Computed values

Calculations on trigonal strontium calcium arsenide SrCa2As2 (P-3m1) with r2SCAN+rVV10 and r2SCAN yield an electron Frohlich coupling of 1.57, an electron polaron binding of 40 meV, an electron polaron mass of 0.97 m_e, a hole Frohlich coupling of 1.85, a hole polaron binding of 47 meV and a hole polaron mass of 1.3 m_e. With DFT (r2SCAN), we obtain for rhombohedral Ba2CaB6O12 (R-3c) an electron Frohlich coupling of 2.98, an electron polaron binding of 158 meV, an electron polaron mass of 1.1 m_e, a hole Frohlich coupling of 8.12 and a mean longitudinal polar phonon of 51 meV. With r2SCAN+U, we obtain for trigonal barium nickel platinum oxide Ba2NiPtO6 (P-3m1) an electron Frohlich coupling of 5.73 and a mean longitudinal polar phonon of 24 meV. With DFT (r2SCAN), we obtain for ZnCo2Se4 (Fd-3m) an electron Frohlich coupling of 0.068, an electron polaron binding of 1.4 meV, an electron polaron mass of 0.59 m_e, a hole Frohlich coupling of 0.130, a hole polaron binding of 2.6 meV and a hole polaron mass of 3.3 m_e. With DFT (r2SCAN), we obtain for rhombohedral rubidium thallium oxide RbTlO2 (R-3m) an electron Frohlich coupling of 1.27, an electron polaron binding of 65 meV, an electron polaron mass of 0.39 m_e and a mean longitudinal polar phonon of 51 meV. Calculations on orthorhombic yttrium sesquisulfide (Pnma) with DFT (r2SCAN) yield an electron Frohlich coupling of 1.05, an electron polaron binding of 42 meV, an electron polaron mass of 0.57 m_e, a hole Frohlich coupling of 1.30, a hole polaron binding of 52 meV and a hole polaron mass of 0.86 m_e. With DFT (r2SCAN), we obtain for Nd2MoO6 (I41/acd) an electron Frohlich coupling of 6.42, a hole Frohlich coupling of 5.15, a hole polaron binding of 301 meV and a mean longitudinal polar phonon of 54 meV. Calculations on cubic Zn4P6N12S (I-43m) with DFT (r2SCAN) yield an electron Frohlich coupling of 1.35, an electron polaron binding of 121 meV, an electron polaron mass of 1.1 m_e, a hole Frohlich coupling of 2.50, a hole polaron binding of 227 meV and a mean longitudinal polar phonon of 88 meV.